First-principles data

Formula & Symmetry & Case & Method & Remark & Result \\
\hline
Ti & P63/mmc & Mg on Ti's site at the I2 stacking fault on (0001) & DFT (r2SCAN) & this method probably overstates the magnetism & d$_{min}$(Mg–X) at the site nearest the fault plane, X = any neighboring atom 2.963 Å; distance between Mg and its closest neighboring atom, far from the fault 2.916 Å; defect relaxation volume away from the fault, in the bulk-like region 2.7 Å3 \\
single Mg impurity atom in fluorosilicate glass (FSG) (SiOF) with 7% F & - & charge state q = +1, lowest-energy site per supercell, averaged over supercells & DFT (r2SCAN) & this method missed its lab check; the glass is a bond-switching model & d$_{min}$(Mg–X), X = any neighbouring atom 2.11 Å \\
GaAs (gallium(III) arsenide) & #216 & Ga-site Mg at a perfect (undissociated) screw dislocation, Burgers vector 1/2⟨110⟩, line along ⟨110⟩, core structure: glide set, reconstructed with a double period, one defect per 16.0 Å of line & DFT (r2SCAN) & - & nearest-neighbor distance of Mg at the dislocation core, charge state -1 2.57 Å; Löwdin charge on Mg at the dislocation core in charge state -1 1.44 e; separation between the most favourable binding site and the centre of the dislocation core in charge state -1 2.8 Å; excess Voronoi volume of its most stable site in the clean dislocation core, for charge state -1 5.6 % \\
an extra Mg atom in organosilicate glass (SiCOH) with CH2 as a quarter of its bridges & - & charge +1, mean over cells' lowest sites & DFT (r2SCAN) & this method missed its lab check; the glass is a bond-switching model & d$_{min}$(Mg–X), X = any neighbouring atom 2.10 Å \\
added Mg atom in a-SiBCN (8% H) & - & charge state q = 0, lowest-energy site per supercell, averaged over supercells & DFT (r2SCAN) & this method missed its lab check; the glass is a bond-switching model; the guest binds to a flaw of the glass in some cells & d$_{min}$(Mg–X), X = any neighbouring atom 2.05 Å \\
single Mg interstitial in bond-switching amorphous SiO$_{2}$ of ordinary density & - & charge state q = 0, lowest-energy site per supercell, averaged over supercells & DFT (r2SCAN) & this method missed its lab check; the glass is a bond-switching model & d$_{min}$(Mg–X), X = any neighbouring atom 1.82 Å \\
GaN (gallium(III) nitride) & #186 & interstitial Mg atom at an edge-type threading dislocation (a-type), Burgers vector 1/3⟨11-20⟩, line along [0001], glide plane (1-100), core structure: 8 ring, one defect per 10.4 Å of line & DFT (r2SCAN) & - & nearest-neighbor distance of Mg in bulk, q = +2 2.04 Å; net charge on the magnesium atom from Löwdin population analysis, for the bulk defect with total charge +2 1.74 e \\
Ru & P63/mmc & Mg on Ru's site at the prismatic ⟨a⟩ edge dislocation, Burgers vector 1/3⟨11-20⟩, line along [0001], glide plane (1-100), one defect per 8.5 Å of line & DFT (PBEsol) & - & Mg nearest-neighbour distance at the dislocation core 2.66 Å; Loewdin partial charge of the magnesium atom at the dislocation core 1.13 e; lowest-energy site to core center distance 1.6 Å; ΔV/V (Voronoi) of its most favorable site in the clean core 21.2 % \\
Ir (iridium) & #225 & Mg solute substituting for Ir at the 60° dislocation with Burgers vector 1/2⟨110⟩, slip vector 1/2⟨110⟩ on (111), line sense along ⟨110⟩, one defect per 8.1 Å of dislocation length & DFT (PBEsol) & - & Mg nearest-neighbour distance at the dislocation core 2.64 Å; Loewdin partial charge of the magnesium atom at the dislocation core 1.15 e; lowest-energy site to core center distance 4.2 Å; ΔV/V (Voronoi) of its most favorable site in the clean core 8.2 % \\
extra Mg atom in amorphous SiOₓ with x = 1.5 & - & charge state q = +2, lowest-energy site per supercell, averaged over supercells & DFT (r2SCAN) & this method missed its lab check; the glass is a bond-switching model & d$_{min}$(Mg–X), X = any neighbouring atom 2.01 Å \\